Simulation summary

Within HSE06 on r2SCAN geometries, a Ga atom (bonded to 5 O; 3.58 Å from the defect) at an O vacancy holding two H (charge +2; as one H on metal and a hydroxyl; the missing O was bonded to 2 In and 2 Zn; nearest metals Zn at 1.7 Å, Zn at 1.9 Å, In at 2.9 Å, In at 3.4 Å and Ga at 3.5 Å) in a-InGaZnO4 obtained at a quenching rate of 270 K ps⁻¹ (remark: such values missed their lab check; a learned potential made the glass; includes a lasting rearrangement of the glass) is found to have a NQCC C_Q for Ga-71 of 23.1 MHz.
A Ga atom (bonded to 5 O; 2.67 Å from the defect) at an O vacancy (charge +2; the missing O was bonded to 3 Ga; nearest metals Ga at 2.2 Å, Ga at 2.4 Å, Ga at 2.7 Å, Ga at 3.4 Å and Ga at 3.5 Å) in amorphous Ga2O3 was studied in r2SCAN (remark: such values missed their lab check; a learned potential made the glass), where its NQCC C_Q for Ga-71 equals 19.0 MHz and its quadrupole asymmetry parameter η equals 0.30.
A Ga atom (bonded to 5 O; 3.20 Å from the defect) at interstitial H (charge -1; as a hydroxyl; nearest metals Ga at 2.3 Å, Ga at 2.4 Å, In at 2.6 Å, Ga at 2.8 Å and Ga at 3.0 Å) in amorphous In-Ga oxide (In:Ga = 1:5) was studied in r2SCAN (remark: such values missed their lab check; a learned potential made the glass; metals trap two of the electrons, and in HSE06 such forms are almost never as stable as charge +1), where its NQCC C_Q for Ga-71 equals -16.1 MHz and its quadrupole asymmetry parameter η equals 0.68.